With rev-vdW-DF2, we obtain for Co(acac)2 adsorbed on Co/Si-terminated CoSi(100) precovered with 10.2 H per nm² (1.56 nm² cell, acac: acetylacetonate) a smallest bond length between Co of the adsorbate and Si of the surface of 2.32 Å, a smallest bond length between O of the adsorbate and Co of the surface of 2.15 Å, a smallest bond length between C of the adsorbate and Co of the surface of 2.17 Å, a maximum C-C bond length within the adsorbate of 1.51 Å, a longest Co–O bond in the adsorbed species of 1.89 Å and a longest C–O bond in the adsorbed species of 1.31 Å.
With r²SCAN, we obtain for an O atom (bonded to 2 In and 1 Ga; 4.00 Å from the defect) at interstitial H (charge +1; as a hydroxyl; nearest metals Ga at 2.4 Å, In at 2.6 Å, In at 2.7 Å, In at 2.9 Å and In at 3.1 Å) in amorphous In-Ga oxide (In:Ga = 3:1) (remark: such values missed their lab check; a learned potential made the glass) an oxygen-17 quadrupolar coupling C_Q of 3.46 MHz and a quadrupole asymmetry parameter η of 0.61.
Calculations on Si$_{2}$H$_{6}$(ads) on Si-terminated t-MoSi$_{2}$(112) (F precoverage = 16.9 nm⁻²) (surface cell area 1.24 nm²) with optB88-vdW//rev-vdW-DF2 (remark: the same calculation in rev-vdW-DF2 missed its lab check on clean surfaces; the surface itself rearranges; the layer has a lower arrangement that the search missed; may include a further rebuilding of the surface) yield an energy of adsorption (negative = exothermic) of -0.43 eV and a change in adsorption energy relative to the clean surface (positive = weaker binding) of 0.03 eV.
Calculations on one CO molecule on free-standing monolayer h-BN with a triangular nine-atom hole (six B and three N) whose 9 rim atoms each carry one H (at the transition state for passing through) with r2SCAN+rVV10 yield a mean in-plane outward displacement of the nearest H atoms from the guest (pore widening) of 0.07 Å and a mean in-plane outward displacement of the nearest N atoms from the guest (pore widening) of 0.03 Å.
With r2SCAN + T-matrix, we obtain for interstitial Ni in zinc-blende AlAs (F-43m) (neutral) (remark: not checked against measurements) a first (lowest) phonon-scattering resonance frequency, from phase shifts, whether sharp or broad of 1.9 THz.
With HSE06 on r2SCAN geometries, we obtain for an In atom (bonded to 6 O; to 5 O without the defect; 3.94 Å from the defect) at an O vacancy with one H 2.6 Å away (charge -1; as H on metal; the missing O was bonded to 1 In, 1 Ga and 2 Zn; the metals nearest to the vacant site are Ga at 1.6 Å, In at 1.7 Å, Zn at 2.2 Å, Zn at 2.3 Å and Zn at 3.6 Å) in amorphous mixed oxide of indium, gallium and zinc in the atomic proportions 2:1:1 (remark: such values missed their lab check, which had only other elements; a learned potential made the glass; metals trap two of the electrons, and in HSE06 such forms are almost never as stable as charge +1) a ¹¹⁵In NQCC (C_Q) of -293 MHz.
Calculations on a Ga atom (bonded to 6 O; 3.74 Å from the defect) at interstitial H (charge -1; as H on metal; nearest metals Ga at 1.7 Å, In at 1.8 Å, Ga at 2.3 Å, In at 2.8 Å and Ga at 3.6 Å) in amorphous In-Ga oxide (In:Ga = 1:5) with HSE06 on r2SCAN geometries (remark: such values missed their lab check; a learned potential made the glass; usually not the lowest form at this charge) yield a ⁷¹Ga quadrupolar coupling constant C_Q of 8.4 MHz.
Calculations on a surface Hf atom (bonded to 2 F and 3 O, and to 2 F of the adsorbate; 0.8 Å below the adsorbate-free surface's top heavy atom) beside reacted F2 (split into 2 × F (on Hf)) on fluorinated (001) surface of monoclinic HfO$_{2}$ with a bridging F coverage of 7.6 nm⁻² (adsorption density 0.95 nm⁻²) with r2SCAN+rVV10 (remark: one of several forms of this termination; the surface is metastable, as it has a lower form; other products may be lower) yield a length of the shortest hafnium–fluorine bond of 1.89 Å, a longest Hf–F bond length of 2.10 Å, a length of the shortest hafnium–oxygen bond of 2.11 Å, a longest Hf–O bond length of 2.27 Å and a bond length between surface Hf and adsorbate F of 2.09 Å.
Calculations on a Zn atom (bonded to 4 O; 2.97 Å from the defect) at an O vacancy with one H 2.8 Å away (charge -1; as H on metal; the missing O was bonded to 2 In and 1 Zn; the metals nearest to the vacant site are In at 1.8 Å, Zn at 1.9 Å, In at 2.5 Å, Zn at 2.7 Å and In at 3.6 Å) in indium zinc oxide (amorphous, 5 In per 1 Zn) with r²SCAN (remark: not checked against measurements; a learned potential made the glass; it may ionize in a larger cell; metals trap two of the electrons, and in HSE06 such forms are almost never as stable as charge +1; without the cell's charged background, about 0.2 eV higher per unit of positive charge; with the core hole its sign may differ) yield an initial-state Zn 1s core-level binding energy shift relative to the Zn average in the defect-free film of -0.07 eV and a Zn 1s BE shift (initial state only, same atom, defective minus pristine) of -0.26 eV.
With r2SCAN+rVV10, we obtain for layered hexagonal (held flat) Zn0.67Mg0.33O with Ce on 2.08% of the cation sites and compensating vacancies on 2.08% of the cation sites (stress-free, one quasi-random Zn30Mg16CeO48 cell) (remark: not checked against measurements) a total energy difference with respect to the wurtzite phase of 47.4 meV per formula unit.
With ωB97M-V//ωB97X-D3(BJ), we obtain for the product complex of the gas-phase protolysis Ta(N(CH$_{3}$)$_{2}$)5 + HI → Ta(N(CH$_{3}$)$_{2}$)4I + HN(CH$_{3}$)$_{2}$ (total electron spin 0) (remark: not checked against measurements) a ΔH(298 K) relative to separated reactants of -147.7 kJ/mol.
With r2SCAN+rVV10, we obtain for a surface Mg atom (bonded to 5 O, and to F of the adsorbate; level with the adsorbate-free surface's top heavy atom; one of 2 alike) beside intact adsorbed BF3 on clean (100) surface of MgO (adsorption density 0.71 nm⁻²) a length of the shortest magnesium–oxygen bond of 2.01 Å, a longest Mg–O bond length of 2.25 Å and a bond length between surface Mg and adsorbate F of 2.06 Å.
With one-shot HSE06 on r2SCAN+rVV10 orbitals and geometries, we obtain for a Pca2_1 ZrO$_{2}$ (111) slab in vacuum (6 cation layers) (polar axis c, with 1 × (OH⁻ added on the positive face and H⁺ added on the negative face), doped with 2 N for O and 1 O vacancy per 46 Å² cell, dopants in the outermost cation layer at the polarization's positive face) (remark: not checked against measurements; includes a lasting rearrangement of the host; sensitive to the arrangement of H; the k-mesh can miss a band edge) an ionization energy I at the face with positive polarization charge of 6.63 eV, an E$_{vac}$ − E$_{VBM}$ at the negative polar surface of 6.42 eV, an electron affinity of the positive polar surface of 1.83 eV, an electron affinity χ of the negatively poled surface of 1.63 eV and a calculated band-gap energy (counting any surface states) of 4.80 eV.
Calculations on a Zn atom (neighbours O at 1.83, 1.84 and 1.93 Å; nearest metal Zn at 3.13 Å; 2.41 Å from the defect) at an O vacancy (charge +2; the missing O was bonded to 1 In and 3 Zn; nearest metals Zn at 1.9 Å, Zn at 2.3 Å, Zn at 2.4 Å, In at 2.5 Å and In at 3.3 Å) in indium zinc oxide (amorphous, 2 In per 1 Zn) with r2SCAN ΔSCF (remark: not checked against measurements; a learned potential made the glass; without the cell's charged background, about 0.2 eV higher per unit of positive charge) yield a zinc 2p core-level binding energy minus its mean value in the film without defects of 0.51 eV.
Calculations on substitutional N on an O site near the amorphous Al$_{2}$O$_{3}$/amorphous InGaZnO$_{4}$ interface (3-coordinated site (all Al) in amorphous Al$_{2}$O$_{3}$, 5.2 Å away from interface 2) with HISS (remark: one site in one model; a metastable level in HSE06; includes a wider rearrangement of the stack; not converged with the cell's size; an unsure charge correction; the same calculation in HSE06 missed its lab check) yield an E$_{t}$ − E$_{v}$ (+3/+2), a-InGaZnO$_{4}$ of 2.23 eV.
Calculations on a single magnesium atom on the (110) face of tungsten with transition-state theory on r2SCAN+rVV10 (remark: this method missed its lab check on barriers) yield a single-path hopping rate in the most favourable direction at 25 °C of 2e+08 s⁻¹, a single-path hopping rate in the most favourable direction at 100 °C of 1.4e+09 s⁻¹, a single-path hopping rate in the most favourable direction at 250 °C of 1.3e+10 s⁻¹ and a single-path hopping rate in the most favourable direction at 400 °C of 4.4e+10 s⁻¹.
Calculations on the aqueous cleavage of the Si-N bond of SiCl(OH)2-NHSiH3 (a cluster model of nitride with leftover Cl) by HF2⁻ (associative attack at 1 molar etchant, with 3 more water molecules included explicitly) with PBE0-D3(BJ)/SMD//B3LYP-D4 (remark: this method missed its lab check) yield a Gibbs energy change ΔG for forming the prereaction complex from the separated reactants at 25 °C of 2.1 kJ/mol, a Gibbs free energy change for forming the intermediate adduct from the separated reactants at 25 °C of -3.8 kJ/mol, a Gibbs energy at 25 °C of the second transition state, where the silicon–nitrogen bond breaks, referenced to infinitely separated reactants of 3.8 kJ/mol and a G(product complex) − G(separated reactants) at 25 °C of -43.0 kJ/mol.
With r2SCAN+rVV10, we obtain for the reaction O-H* + Si2Cl6 + H2O → O-Si(SiCl3)Cl2* + HCl + H2O (first ligand exchange; SiCl3 = trichlorosilyl) on α-cristobalite SiO2(101) with 4.9 single silanols per nm² (1.63 nm² cell) (remark: this method missed its lab check on barriers) an intrinsic activation energy (adsorbed state to transition state) of 0.53 eV, a transition-state energy relative to the separated reactants of -0.88 eV, an activation barrier for the reverse reaction, starting from the adsorbed products of 0.69 eV and an effective activation barrier E$_{eff}$ (maximum height of any state above any preceding state, desorption included) of 1.02 eV.
Calculations on the Au$_{Si}$-Sb$_{Si}$ associate in silicon (charge 0, spin 1, about C3v symmetry, nucleus: Si with 4 Si at 2.36 Å, 5.9 Å from the atom with the most spin, mean of 6 alike) with HSE06 (remark: the ground state is unsure; the isotropic part lacks core polarization) yield an isotropic part of the ²⁹Si hyperfine tensor of -11.8 MHz and a ²⁹Si anisotropic HFCC A$_{aniso}$ (A∥ = A$_{iso}$ + 2A_aniso) of -2.26 MHz.
With r2SCAN on HSE06 geometries, we obtain for F on O's site next to a vacancy of O in θ-Al2O3 (C2/m) (charge 0, spin 1/2, on the O site with 3 Al at a mean 1.83 Å and the O site with 3 Al at a mean 1.79 Å, about C1 symmetry, nucleus: O with 4 Al at 1.84 to 2.00 Å, 3.21 Å from the atom with the most spin) a ¹⁷O C$_{Q}$ of -0.69 MHz and a local spin population from Voronoi analysis of 0.026 electrons.
With r2SCAN molecular dynamics, we obtain for one impact of a neutral 25 eV Ar atom on (2×1)-reconstructed Si$_{0.5}$Ge$_{0.5}$(100) surface with every dimer atom capped by a single H (at normal incidence onto a 0 K slab, aimed 0.1 Å from the highest Si, flight line 0.50 Å from H (1.4 Å above the top) and 0.10 Å from Si (at the top), depth below the top host atom, heights above it negative) (remark: one trajectory, not a mean) a change in potential energy ΔU at t = 1.2 fs of 0.00 eV, a change in potential energy ΔU at t = 7.1 fs of 0.12 eV, a change in potential energy ΔU at t = 13.1 fs of 0.96 eV, a change in potential energy ΔU at t = 18.9 fs of 2.59 eV, a change in potential energy ΔU at t = 25.5 fs of 5.05 eV and a change in potential energy ΔU at t = 32.5 fs of 11.46 eV.
Calculations on vanadium (V, which isn't a vacancy) on Si's site next to a vacancy of C in 4H-SiC (P63mc) (on the hexagonal site of C and the quasi-cubic site of Si, net spin 0 μB at charge -1 and 1 μB at charge -2, in a metastable form at charge -1) with r²SCAN (remark: may be a broken-symmetry spin state; from an extrapolated curve; such barriers missed their lab check, and real ones can be far lower) yield a classical hole trapping barrier from configuration-coordinate potential energy curves, defect charge -2 before capture of 2.13 eV.
With ωB97X-D3(BJ), we obtain for the gas-phase protolysis MoHCp(CO)3 + HCl → MoCpCl(CO)3 + H2 a reacting Mo-H bond length in reactant 1 of 1.70 Å, a first-reactant Mayer bond order for the Mo–H bond that undergoes reaction of 0.72, a net charge on the Mo atom in reactant 1 by Hirshfeld partitioning of 0.30 e, a second reactant's reacting H–Cl bond length of 1.28 Å and a Mayer bond index for the H-Cl bond that reacts in the second reactant of 0.99.
Calculations on Cd on In's site next to interstitial H in zinc-blende InP (F-43m) (charge 0, C3v symmetry, local vibrational mode: the 3rd highest of 3 found about its light atoms, mostly of atoms other than the defect's H, in a phonon gap) with PBEsol at r2SCAN's lattice (remark: its lab check passed, but had no case like this) yield a harmonic vibrational frequency (64-site supercell, single k-point) of 217 cm-1.
With r²SCAN, we obtain for a Zn atom (bonded to 4 O; 3.38 Å from the defect) at an O vacancy with one H 2.1 Å away (charge -1; as H on metal; the missing O was bonded to 1 Ga and 2 Zn; the metals nearest to the vacant site are Ga at 1.5 Å, Zn at 1.6 Å, Zn at 1.9 Å, Ga at 3.3 Å and Zn at 3.4 Å) in amorphous In-Ga-Zn oxide (In:Ga:Zn = 1:1:4) (remark: not checked against measurements; a learned potential made the glass; it may ionize in a larger cell; metals trap two of the electrons, and in HSE06 such forms are almost never as stable as charge +1; without the cell's charged background, about 0.2 eV higher per unit of positive charge; with the core hole its sign may differ) an initial-state Zn 1s core-level binding energy shift relative to the Zn average in the defect-free film of 0.22 eV and a Zn 1s BE shift (initial state only, same atom, defective minus pristine) of -0.29 eV.
Calculations on the aqueous conversion of [WO2(H2SiO4)(H3SiO4)(OH)(H2O)]²⁻ (distorted octahedral, singlet, ligand bound by 2 O, protonated at O ×5) to [WO3(H3SiO4)2]²⁻ (trigonal bipyramidal, singlet, ligand bound by 2 O, protonated at O ×6) (balanced by liquid water; ligand, in any protonation state: silicate) with r2SCAN-D4/SMD//B3LYP-D4 with no outer waters (remark: not checked against measurements) yield a standard Gibbs energy difference (products − reactants) at 25 °C of -1.3 kJ/mol.
With rev-vdW-DF2, we obtain for adsorbed H atom on O-precovered Ir(211), O precoverage 9.1 × 10¹⁴ cm⁻² (surface cell area 1.09 nm²) (remark: this method missed its lab check on clean surfaces; the layer rearranges into a lower form than its reference; the search may have missed a lower arrangement of the layer) a ΔE$_{form}$, H$_{2}$(g) reference of -0.41 eV and a change in adsorption energy relative to the clean surface (positive = weaker binding) of 0.36 eV.
Calculations on an Ir atom dissolved interstitially in amorphous La$_{2}$Hf$_{2}$O$_{7}$ (E$_{F}$ at midgap) with PBEsol on r2SCAN geometries (remark: not checked against measurements; a learned potential made the glass) yield an energetically favored charge state of 1 e.
With r2SCAN+rVV10, we obtain for the band of the antisymmetric C-H stretch of CH3 bonded to Si (6 modes per cell) at the reacting site after the step O-H* + SiMe3(NMe2) → O-SiMe3* + HNMe2 on GaAs(110) fully covered with Ga–OH and As–H groups (one adsorbate per top-layer Ga or As) (cell area 1.4 nm²) (remark: the product may have lower forms) a harmonic vibrational frequency of the band's lowest mode of 3069 cm-1, a ν̃_harm of the band's highest-wavenumber component of 3093 cm-1, a harmonic vibrational frequency for an electric field normal to the surface of 3089 cm-1 and an infrared absorption wavenumber (harmonic approx., in-plane field) of 3078 cm-1.
With r2SCAN+rVV10//rev-vdW-DF2, we obtain for SiH$_{3}$CH$_{3}$(ads) → CH$_{3}$(ads) + SiH$_{3}$(ads) on Mo$_{3}$Si(110) (Si termination, Br precoverage 7.4 nm⁻²) (surface cell area 1.35 nm²) (remark: the same calculation in rev-vdW-DF2 missed its lab check on clean surfaces' barriers; it binds differently on the clean surface) a transition-state energy relative to that on the clean surface, both referenced to the gas phase of 1.68 eV.
Calculations on the etch step *NiCl + *Cl → NiCl2(g) (the Ni is an adatom, and takes Cl from the terrace) on Ni(111) with 4.8×10¹⁴ Cl/cm² on its terrace (0.83 nm² surface cell) with rev-vdW-DF2//r2SCAN+rVV10 (remark: not checked against measurements; another form of the site takes a further ligand with no barrier; the open-shell product is less sure; the saddle may be that of another motion) yield a max_(i<j) (E$_{j}$ − E$_{i}$) along the reaction path, including desorption of 2.78 eV.
With TASK, we obtain for interstitial hydrogen near the 4H-SiC(11$\bar{2}$0)/SiO$_{2}$ interface (on the a-SiO$_{2}$ side, 4.3 Å from interface 1, bonds: 1 O at charge +1, 1 Si at charge -1) (remark: one site in one model; a metastable level in HSE06; its rebonding leaves an atom further out short of a bond; the H stays a proton, with its electrons on the stack's own atoms; the same calculation in HSE06 missed its lab check) a position of the 0/-1 charge transition level relative to the valence-band maximum of 4H-SiC of 1.61 eV.